crystal, system, functional, remark, result
"Si(111) with one Si-H bond per outermost atom, of which 7.8 per nm² are converted to Si-Br", "recoil ejection of SiBr from the surface, outward momentum normal to the surface imparted to the entire SiBr moiety, attached via 3 Si–Si bonds with its Si lying 2.23 Å beneath the topmost atom, 1.15 nm² simulation cell, 0 K", r²SCAN molecular dynamics, this method missed its lab check on differences between elements' cohesive energies; a weaker kick already tears the group apart; the threshold for a recoil of one of its atoms alone could be quite different, threshold recoil energy 15.7 eV; ratio of the threshold recoil energy to the frozen-atom removal energy 2.60
"surface of amorphous InGaZnO4, initially bare, where 3.4 O per nm² are each replaced by 2 Br", "recoil ejection of InBr from the surface, outward normal recoil of the whole InBr group, 3 In-O and 2 In-Br bonds to the surface, In 1.86 Å below the highest atom, 1.16 nm² cell at 0 K", r²SCAN molecular dynamics, not checked against measurements; it passes close to another atom; a learned potential made the glass; the threshold for a recoil of one of its atoms alone could be quite different, threshold recoil energy (at which the In leaves as InBr2) 8.65 eV
"Ru(0001), with a full layer of H in fcc hollows", "recoil ejection of Ru from the surface, kick along the outward normal to the Ru atom, which has 9 Ru-Ru and 3 Ru-H bonds to the surface and lies 1.04 Å below the highest atom, 1.01 nm² cell at 0 K", r²SCAN molecular dynamics, this method missed its lab check on differences between elements' cohesive energies; it probably has to squeeze past another atom, threshold recoil energy 8.38 eV; ratio of the threshold recoil energy to the frozen-atom removal energy 1.02